{"compound": "1T-HfSe2 monolayer, free-standing, with one top-side Se point vacancy and one Pd atom", "system": "landing site for approach from below", "method": "r2SCAN+rVV10", "remark": "this method missed its lab check", "out-of-plane position relative to the sheet center plane [angstrom]": -1.21}